Calculated properties

At the MACE-MPA-0 (machine-learned potential) level, the (010) face of ordered Sn0.5Ge0.5O2 (Cmmm) (film 13.1 angstroms in thickness) shows a γ_surf of 1.02 J/m². At the DFT (r2SCAN) level, cadmium on the indium site (site 2 of 3) in Th3In5 (Cmcm) (1 out of 20) shows an average DOS within approximately ±0.4 eV of the Fermi level of 0.501 states/eV per atom. At the DFT-PBEsol level, the (11-20) face of Ag2CuIn (P3m1) (film 4.5 angstroms in thickness) shows a WF of 4.51 eV. At the PBE+D3(BJ) level, a neutral selenium vacancy (site 1 of 5) in In6Se5S (Cm) (cell size N_atoms = 36) shows a computed width of the largest electronic gap close to E_F of 0.475 eV and a computed ε(lowest unoccupied) − ε(highest occupied) of 0.475 eV. At the DFT-PBEsol level, the (0001) surface of ilmenite-type LiTaO3 (R-3) (9.7 Å film) (remark: doubtful: it includes the strain energy of another functional's geometry) shows a γ_surf of 0.36 J/m². According to DFT-PBE, Cd2Zn2SeTe3 (R3m) has an a-axis lattice constant of 4.447 Å, a lattice parameter c of 43.72 Å, a density of 5.438 g/cm³, a mean NN distance of 2.681 Å and a shortest nearest-neighbor distance of 2.670 Å. At the optB88-vdW level, the (110) face of ordered Ge0.5Si0.5O2 (C2221) (film 15.2 angstroms in thickness) shows a computed bandgap energy of 4.02 eV. According to DFT (r2SCAN), a neutral titanium vacancy in TiSi3O8 (P2/m) (vs. pure elements, 48 atoms/cell) (remark: doubtful: it includes the strain energy of another functional's geometry) has a defect formation energy of 14.51 eV. At the DFT-PBE level, the (100) face of α-diplatinum silicide (film 5.9 angstroms in thickness) shows an average DOS within approximately ±0.2 eV of the Fermi level of 0.366 states/eV per atom. At the DFT (LDA) level, the (110) face of Na3Pb2 (C2/m) (film 15.2 angstroms in thickness) (remark: doubtful) shows an average DOS within approximately ±0.2 eV of the Fermi level of 0.494 states/eV per atom. At the PET-OMat-S (machine-learned potential) level, a neutral zinc-on-magnesium antisite in Mg2ZnO3 (P-3m1) (vs. pure elements, 24 atoms/cell) shows a defect formation energy of 2.81 eV. At the revPBE level, the (001) face of FeB-type hafnium monosilicide (film 13.1 angstroms in thickness) shows a WF of 3.93 eV. According to DFT-PBE, a neutral Rh-on-Ir antisite (site 1 of 2) in Ir3Rh (I4/mmm) (32-atom cell) has an average DOS within approximately ±0.4 eV of the Fermi level of 1.022 states/eV per atom. At the DFT-PBEsol level, the (110) face of ordered PbSe0.8Te0.2 (C2/m) (film 8.2 angstroms in thickness) shows an electron affinity (EA) of 3.75 eV. According to DFT-PBE, ilmenite NiTiO3 (R-3) has a highest spin moment of any atom of 1.536 μB. Measurements on it find an ordered moment of 2.3 μB (for Ni, neutron diffraction). At the DFT-PBEsol level, iodine on the tellurium site (6-fold site) in a sheet of SnBi2Te4 (6.25% I-doped) shows a distance between the outermost atomic planes of 11.20 Å, a mean distance between the dopant and its 6 nearest neighbours of 3.300 Å and a relative variation of the area per atom of 1.691 %. According to revPBE, the (100) face of ZnAuGe2 (Pmn21) (film 8.0 angstroms in thickness) has an average DOS within approximately ±0.2 eV of the Fermi level of 0.336 states/eV per atom. According to DFT-PBE, RbAlHf2SO5 (Pmmm) has a cell volume per atom of 16.5 Å^3/atom. According to PBE+D3(BJ), a freestanding sheet of niobium diselenide (P63/mmc) (5-layer) has an energy of cleavage of 0.58 J/m². According to DFT-PBEsol, NaLiTaNbO6 (R3) has a cell volume per atom of 11.9 Å^3/atom. According to DFT (LDA), the (001) surface of ZnBi (Pbca) (4.1 Å film) has a computed bandgap energy of 0.54 eV. At the PET-OMat-S (machine-learned potential) level, Sb substituting for Ta (6-fold site) in Ta2NbN3 (P-62c) (1 in 12) shows a substitutional energy of 6.05 eV. According to DFT-PBEsol, Ag2Al2SeS3 (C2) has an electron effective mass of 0.18 mₑ. According to r2SCAN+D4, a sheet of gamma-GaSe (R3m) (1 layer) has an electron affinity (EA) of 3.51 eV. Experiment gives GaSe (phase not stated) an electron affinity of 3.35 eV. At the SCAN level, TaNbN (P3m1) shows an average DOS within approximately ±0.4 eV of the Fermi level of 0.416 states/eV per atom. At the PET-MAD-S 1.6 (machine-learned potential) level, Zr4GeC3 (P-43m) shows a polycrystalline shear modulus in the Voigt-Reuss-Hill approximation of 39.07 GPa, a VRH-averaged elastic modulus E of 106.6 GPa, an elastic constant C11 of 181.5 GPa, an elastic constant C12 of 105.4 GPa, an elastic constant C44 of 39.76 GPa and a highest Gamma-point phonon wavenumber of the calculated cell of 608.6 cm^-1. At the DFT-PBEsol level, a neutral molybdenum vacancy (site 1 of 2) in ordered W0.4Mo0.6N (P-6m2) (cell size N_atoms = 40) shows a mean outward relaxation of the nearest neighbours around the defect of 0.029 Å and a maximum atomic displacement in the host lattice of 0.128 Å. At the WC level, a neutral C vacancy in CrCS (Pmn21) (24-atom cell) shows an average DOS within approximately ±0.4 eV of the Fermi level of 0.650 states/eV per atom. According to DFT-PBEsol, PtPdTe4 (P21/c) has a cell volume per atom of 24.0 Å^3/atom. According to HSEsol, MgO (Fm-3m) has a computed minimum direct band gap of 6.421 eV. In the lab, MgO (Fm-3m) shows a band gap of 7.83 eV. At the DFT-PBE level, a neutral calcium vacancy (next to 4 C, 6 Ca and 10 Si) in Ca2Si3C (R32) (cell size N_atoms = 24) shows an average DOS within approximately ±0.4 eV of the Fermi level of 0.303 states/eV per atom. According to LAK, Sr4Sb4BiP3 (I4mm) has a computed bandgap energy of 0.00 eV.